Simulation summary

When Y- and H-doped o-Hf0.5Zr0.5O2 (Pca2₁), Y on 6.25% of cation sites and H on 3.12% of anion sites (stress-free, one SQS (Hf15Zr15Y2O62H2), homogeneous switching, polar layers become spacers and spacers become polar) is calculated with r²SCAN (remark: not checked against measurements), the ΔE between final and initial polarization states, E_final − E_initial, with dopants kept on their original sites is 24.2 meV per formula unit and the ferroelectric polarization P_s along c, half of the total reversal 2P_s is 48.8 μC/cm2.
We ran PBEsol on polar orthorhombic (Pca21) Hf0.75Zr0.25O2 with Si on 3.12% of the cation sites (stress-free, one quasi-random Hf23Zr8SiO64 cell, uniform polarization reversal with the polar and spacer layers swapping roles) (remark: not checked against measurements) and found that its ΔE between final and initial polarization states, E_final − E_initial, with dopants kept on their original sites is -1.1 meV per formula unit and its ferroelectric polarization P_s along c, half of the total reversal 2P_s is 49.4 μC/cm2.
When polar orthorhombic (Pca21) HfO2 with Y on 12.5% of the cation sites and Mo on 6.25% of the cation sites (stress-free, one quasi-random Hf26Y4Mo2O64 cell, uniform polarization reversal through the tetragonal structure) is calculated with r²SCAN (remark: not checked against measurements), the ΔE between final and initial polarization states, E_final − E_initial, with dopants kept on their original sites is -0.5 meV per formula unit and the ferroelectric polarization P_s along c, half of the total reversal 2P_s is 43.0 μC/cm2.
When polar orthorhombic (Pca21) Hf0.5Zr0.5O2 with Mg on 3.12% of the cation sites and Ta on 6.25% of the cation sites (stress-free, one SQS (Zr15Hf14Ta2MgO64), homogeneous switching, polar layers become spacers and spacers become polar) is calculated with PBEsol (remark: not checked against measurements), the ΔE between final and initial polarization states, E_final − E_initial, with dopants kept on their original sites is -0.8 meV per formula unit and the ferroelectric polarization P_s along c, half of the total reversal 2P_s is 54.2 μC/cm2.
We ran r²SCAN on polar o-phase Hf0.5Zr0.5O2 (Pca21, No. 29) with S at an anion-site fraction of 6.25% (zero external stress, single Hf16Zr16O60S4 SQS cell, concerted ferroelectric switching via tetragonal geometry) (remark: not checked against measurements; the tetragonal structure is no minimum here, so the path may pass by others) and found that its ΔE between final and initial polarization states, E_final − E_initial, with dopants kept on their original sites is 0.2 meV per formula unit and its ferroelectric polarization P_s along c, half of the total reversal 2P_s is 63.5 μC/cm2.
When polar orthorhombic (Pca21) Hf0.5Zr0.5O2 with Al on 12.5% of the cation sites and W on 6.25% of the cation sites (stress-free, one SQS (Hf13Zr13Al4W2O64), homogeneous switching, polar layers become spacers and spacers become polar) is calculated with LDA (remark: not checked against measurements), the ΔE between final and initial polarization states, E_final − E_initial, with dopants kept on their original sites is -17.8 meV per formula unit and the ferroelectric polarization P_s along c, half of the total reversal 2P_s is 44.6 μC/cm2.
When polar orthorhombic (Pca21) ZrO2 with Y on 6.25% of the cation sites and V on 6.25% of the cation sites (stress-free, one SQS (Zr28Y2V2O64), homogeneous switching, polar layers become spacers and spacers become polar) is calculated with r2SCAN+rVV10 (remark: not checked against measurements), the ΔE between final and initial polarization states, E_final − E_initial, with dopants kept on their original sites is 0.4 meV per formula unit and the ferroelectric polarization P_s along c, half of the total reversal 2P_s is 41.3 μC/cm2.
We ran LDA on the polar Pca2₁ phase of ZrO2 with 6.25 cat.% Ce (uniform switching through the tetragonal structure, (001) film, ε_biax = +2%, one quasirandom Zr30Ce2O64 cell) (remark: not checked against measurements; the tetragonal structure is no minimum here, so the path may pass by others) and found that its ΔE between final and initial polarization states, E_final − E_initial, with dopants kept on their original sites is 2.5 meV per formula unit and its ferroelectric polarization P_s along c, half of the total reversal 2P_s is 47.5 μC/cm2.